Experimentally, H4P2O7 (phase not stated) has a formation enthalpy of -2251 kJ/mol (298 K). r2SCAN+rVV10 gives H4P2O7 (space group P1) a ΔE_f of -1.73 eV/atom.
DFT (PBE) predicts that MgScO(BO3) (space group C2/m) has a ΔE_f of -2.91 eV/atom.
DD-r2SCANH with spin-orbit coupling predicts that Cs2PbBr2Cl4 (space group I4/mmm) has a DD-r2SCANH minimum direct gap minus fundamental gap of 0.00 eV.
r2SCAN meta-GGA gives ScCo3B2 (space group P6/mmm) a ΔE_f of -0.46 eV/atom.
r2SCAN meta-GGA gives YMnAl (space group R-3m) a ρ_calc of 4.67 g/cc, a cohesive energy of the solid of 3.99 eV/atom and a total DOS at the Fermi energy of 0.718 per eV per atom.
Experiment gives HfN (Fm-3m) a density of 13.8 g/cm³. Experiment gives HfN (NaCl type, Fm-3m) a cohesive energy of 8.03 eV per atom. r2SCAN meta-GGA predicts that HfN (space group R-3m) has a ρ_calc of 13.75 g/cc, a decomposition energy ΔE_d (compound minus competing phases) of 33 meV/atom, a cohesive energy of the solid of 7.46 eV/atom and a total DOS at the Fermi energy of 0.31 per eV per atom.
r2SCAN+U fit to orders predicts that NiMo2O7 (space group R-3) (transition: Curie) has a Weiss temperature θ from a fit to spin-configuration energies of 12 K.
r2SCAN meta-GGA gives K2CaBeF6 (space group Fm-3m) an atomic volume of 12.8 Å³/atom.